At the r2SCAN+rVV10 level, rhodium (100) surface, bare before adsorption, with 13.9 × 10¹⁴ Cl atoms/cm² adsorbed (surface area of 1.15 nm² per cell) (remark: a rebuilt layer, which a real surface needn't reach; from a provisional projection; its electronic state is in doubt; r2SCAN+rVV10's magnetism here may be an artefact) shows a ⟨ICOHP⟩ of Cl–Rh bonds, added Cl bound to 2 Rh of -2.37 eV and a mean Cl-Rh bond order (ICOBI) for added Cl bonded to 2 Rh of 0.37.